Computed values

crystal, space group, method, calculated E_gap [eV]
barium thallium tungsten oxide (BaTl₂W₂O₈), R-3m, SG4, 3.92